Calculated properties

## KReO$_{4}$ (No. 15), Sr atom occupying a K lattice site (SrK), 1 out of 4
PBEsol results
remark: doubtful: the moment doesn't fit the electron count, so bands are partly filled on this k-mesh
calculated maximum bandgap in the neighbourhood of the Fermi energy: 3.795 eV
calculated energy gap between occupied and unoccupied states: 0.000 eV

## Cs$_{2}$SnZn$_{2}$Te$_{4}$(010) slab (No. 12), 4.5 Å thin film
vdW-DF3-opt1 results
electron affinity (EA): 3.12 eV

## Sn4SiGe5 (Cm), neutral Si-on-Ge antisite (site 3 of 5), 30-atom cell, from the pure elements
optB88-vdW results
E$_{f}$: 0.21 eV

## ZnGaBi (No. 216), neutral Zn monovacancy (VZn), vs. pure elements, 24 atoms/cell
HSE06 results
remark: doubtful: it includes the strain energy of another functional's geometry
E$_{f}$: 0.39 eV

## La$_{2}$Au$_{2}$Ga(100) slab (No. 127), 15.7 Å thin film
r2SCAN results
electronic DOS in a window of about ±0.2 eV centered on the Fermi energy: 0.803 states/eV per atom

## BeLa$_{3}$AlS$_{7}$ (No. 173), P atom occupying a S lattice site (PS) (site 1 of 3), 1 out of 28
PET-OMat-S (machine-learned potential) results
ΔE$_{sub}$: 2.94 eV

## Ca$_{3}$Pt$_{6}$PdB$_{2}$ (No. 12), neutral B monovacancy (VB), vs. pure elements, 36 atoms/cell
PET-MAD-S 1.6 (machine-learned potential) results
E$_{f}$: 0.95 eV

## CsAgTeS$_{3}$(001) slab (No. 14), 8.2 Å thin film
HISS+SOC results
calculated direct band gap: 3.407 eV

## InGaSb2 (I-42d), (110) surface, 8.9 Å film
MS-PBEl results
valence band maximum below the vacuum level: 4.53 eV

## SrO2 (Cmcm), (100) surface, 12.9 Å film
LDA results
remark: doubtful: it includes the strain energy of another functional's geometry
surface energy σ: 0.49 J/m²

## Zr$_{4}$Al(001) slab (No. 87), 6.4 Å thin film
optB88-vdW results
electronic DOS in a window of about ±0.2 eV centered on the Fermi energy: 1.213 states/eV per atom

## Pb5SnSe6 (P-3m1), neutral Pb vacancy (site 2 of 3), 36-atom cell
HSE06 results
remark: doubtful: a hybrid seldom loses a moment, so this one has probably kept a false state from its start
calculated maximum bandgap in the neighbourhood of the Fermi energy: 0.705 eV
total magnetization of the cell: 0.000 μB
max. atomic spin moment m$_{s}$: 0.000 μB

## VRh$_{8}$(110) slab (No. 139), 11.3 Å thin film
MS1 results
electronic DOS in a window of about ±0.2 eV centered on the Fermi energy: 1.214 states/eV per atom

## Pd5HgAs (P4/mmm), Cu substituting for Pd (12-fold site), 1 in 20
v2-sregTM results
electronic DOS in a window of about ±0.4 eV centered on the Fermi energy: 0.370 states/eV per atom

## RuNbO$_{4}$ (No. 113), F atom occupying an O lattice site (FO) (next to 1 Nb and 2 Ru), 1 out of 16
r2SCAN+D3(BJ)-ATM results
ΔE$_{sub}$: -0.16 eV

## MgLaPt$_{4}$Al$_{2}$ (No. 166), Si atom occupying an Al lattice site (SiAl), 1 out of 8
r2SCAN+SOC results
electronic DOS in a window of about ±0.4 eV centered on the Fermi energy: 0.351 states/eV per atom